DFT (PBEsol) gives a (10-10) film of PtTe2 (about 14 Å thick, with S for the outermost Te) a mean NN distance of 2.583 Å, a separation of the outermost nuclei along the surface normal of 11.73 Å and a distance from a substituted site to the nearest host atom in the film of 2.434 Å.
DFT (PBE) predicts that a (010) surface slab of HfTiSi2 (hafnium titanium silicide) (film thickness ~10 Å, plane indexed on the ordered lattice, Ta replacing the outermost Hf atoms) has a mean NN distance of 2.502 Å, a separation of the outermost nuclei along the surface normal of 9.282 Å and a distance from a substituted site to the nearest host atom in the film of 2.470 Å.
DFT (PBEsol) predicts that the (10-10) surface of intermetallic IrCuAl2 (P63mc) (10.8 Å thick layer) has a mean NN distance of 2.466 Å, a slab thickness between the outermost nuclei of 10.19 Å and a shortest nearest-neighbor distance of 2.425 Å.
DFT (PBE) gives the (110) surface of MoOS (F-43m) (5.9 Å film) a mean NN distance of 2.184 Å, a slab thickness between the outermost nuclei of 4.561 Å and a shortest nearest-neighbor distance of 2.000 Å.
DFT (PBEsol) gives the (11-20) surface of WC-type NbN (P-6m2) (4.4 Å film) a mean NN distance of 2.099 Å, a slab thickness between the outermost nuclei of 2.756 Å and a shortest nearest-neighbor distance of 2.054 Å.
DFT (PBEsol) gives the (001) surface of α-cristobalite SiO2 (P41212) (7.0 Å film) a mean NN distance of 1.584 Å, a slab thickness between the outermost nuclei of 6.067 Å and a shortest nearest-neighbor distance of 1.520 Å.
DFT (PBEsol) gives the (11-20) surface of MgCdSe2 (magnesium cadmium selenide) (P3m1) (10.7 Å thick layer) a mean NN distance of 2.558 Å, a slab thickness between the outermost nuclei of 9.005 Å and a shortest nearest-neighbor distance of 2.483 Å.
DFT (PBE) predicts that a (111) film of LiZn (about 14 Å thick, with Cu for the outermost Li) has a mean NN distance of 2.527 Å, a separation of the outermost nuclei along the surface normal of 12.26 Å and a distance from a substituted site to the nearest host atom in the film of 2.306 Å.
DFT (r2SCAN) gives the (11-20) surface of NaLaO2 (sodium lanthanum oxide) (R-3m) (5.4 Å thick layer) a mean NN distance of 2.325 Å, a slab thickness between the outermost nuclei of 3.555 Å and a shortest nearest-neighbor distance of 2.250 Å.
DFT (r2SCAN) gives the (11-20) surface of Cd2PI (P3m1) (6.5 Å thick layer) a mean NN distance of 2.572 Å, a slab thickness between the outermost nuclei of 4.851 Å and a shortest nearest-neighbor distance of 2.434 Å.
DFT (PBEsol) gives the (11-20) surface of Ga5As2Sb3 (R3m) (4.2 Å thick layer) a mean NN distance of 2.513 Å, a slab thickness between the outermost nuclei of 2.882 Å and a shortest nearest-neighbor distance of 2.416 Å.
DFT (LDA) gives the (001) surface of intermetallic NiCu (C2/m) (12.6 Å thick layer) a mean NN distance of 2.406 Å, a slab thickness between the outermost nuclei of 11.39 Å and a shortest nearest-neighbor distance of 2.385 Å.